At the r2SCAN level, an O vacancy near the interface of amorphous ZrO2 on amorphous Al2O3 (0.6 Å into the amorphous ZrO2 from interface 1, total charge 0, reaction: the O vacancy + H2 → 2 H on its cations) (remark: one path at one site in one model; the H2 is bound to the site; an end point may not be fully relaxed; the start is hardly a minimum; not checked against measurements) shows an energy of the reaction-path starting point relative to the neutral site and H2 at infinite separation of 0.48 eV.
According to RPBE, V_O near the a-Al2O3/1L-MoS2 interface (2.1 Å into the amorphous Al2O3 from interface 1, total charge 0, reaction: the O vacancy + H2 → 2 H on its cations) (remark: one path at one site in one model; may include a change elsewhere in the stack; not checked against measurements) has an energy of the reaction-path starting point relative to the neutral site and H2 at infinite separation of 0.71 eV, an E_TS − E(site⁰) − E(H2, gas) of 1.31 eV and a ΔE_FS vs. neutral site + H2(g) of 0.04 eV.
At the HSE06+D3(BJ) level, V_O near the a-HfO2/1L-WS2 interface (3.2 Å into the amorphous HfO2 from interface 1, total charge 0, reaction: among the atoms of the O vacancy + H2, a step that breaks Hf-H and forms Hf-H) (remark: one path at one site in one model; the start was held apart, and is no minimum; not checked against measurements) shows an energy of the reaction-path starting point relative to the neutral site and H2 at infinite separation of -0.45 eV.
At the r²SCAN+rVV10 level, a regular Ga-O bond near the interface of Al2O3 on Al0.25Ga0.75N(0001) (0.1 Å into the amorphous Al2O3 from interface 1, the Ga face, (0001), of Al0.25Ga0.75N against Al2O3, total charge 0, reaction: Ga-O + H2 → Ga-H + H-O) (remark: one path at one site in one model; not checked against measurements) shows an energy of the reaction-path starting point relative to the neutral site and H2 at infinite separation of 1.64 eV, an E_TS − E(site⁰) − E(H2, gas) of 2.67 eV and a ΔE_FS vs. neutral site + H2(g) of 2.20 eV.
At the HSE06 level, an O vacancy in the near-interface region of SiO2 on polar-face 4H-SiC (1.2 Å into the amorphous SiO2 from interface 2, the C face, (000-1), of 4H-SiC against SiO2, total charge 0, reaction: among the atoms of Si-Si + H2, a step that breaks H-H and forms Si-H and Si-H) (remark: one path at one site in one model; not checked against measurements) shows an energy of the reaction-path starting point relative to the neutral site and H2 at infinite separation of 0.01 eV and a ΔE_FS vs. neutral site + H2(g) of -2.03 eV.
At the HISS level, V_O near the SiO2/Si(110) interface (2.6 Å into the amorphous SiO2 from interface 1, total charge 0, reaction: Si-Si + H2 → Si-H + H-Si) (remark: one path at one site in one model; may include a change elsewhere in the stack; not checked against measurements) shows an energy of the reaction-path starting point relative to the neutral site and H2 at infinite separation of 0.08 eV, an E_TS − E(site⁰) − E(H2, gas) of 2.38 eV and a ΔE_FS vs. neutral site + H2(g) of -0.89 eV.
At the r²SCAN+rVV10 level, a regular Ga-O bond near the interface of Al2SiO5 on GaN(0001) (0.1 Å into the amorphous Al2SiO5 from interface 1, the Ga face, (0001), of GaN against Al2SiO5, total charge 0, reaction: Ga-O + H2 → Ga-H + H-O) (remark: one path at one site in one model; not checked against measurements) shows an energy of the reaction-path starting point relative to the neutral site and H2 at infinite separation of 0.76 eV and an E_TS − E(site⁰) − E(H2, gas) of 1.99 eV.
According to RPBE, a missing oxygen atom near the interface of o-HfO2(100) on a-SiO2 (1.8 Å into the orthorhombic HfO2 from interface 1, total charge 0, reaction: the O vacancy + H2 → 2 H on its cations) (remark: one path at one site in one model; an end point may not be fully relaxed; not checked against measurements) has an energy of the reaction-path starting point relative to the neutral site and H2 at infinite separation of 0.32 eV.
According to r²SCAN+rVV10, V_O near the HfSiO4/Si(001) interface (7.1 Å into the amorphous HfSiO4 from interface 1, the upper (001) face of Si against HfSiO4, total charge 0, reaction: the O vacancy + H2 → 2 H on its cations) (remark: one path at one site in one model; not checked against measurements) has an energy of the reaction-path starting point relative to the neutral site and H2 at infinite separation of -0.34 eV, an E_TS − E(site⁰) − E(H2, gas) of 0.31 eV and a ΔE_FS vs. neutral site + H2(g) of -0.82 eV.
According to r2SCAN, a regular Hf-O bond near the o-Hf0.5Zr0.5O2(100)/a-Al2O3 interface (0.0 Å into the amorphous Al2O3 from interface 1, total charge 0, reaction: among the atoms of Hf-O + H2, a step that breaks Hf-O and H-H and forms Zr-H, Al-H and O-H) (remark: one path at one site in one model; not checked against measurements) has an energy of the reaction-path starting point relative to the neutral site and H2 at infinite separation of 0.29 eV and a ΔE_FS vs. neutral site + H2(g) of 0.95 eV.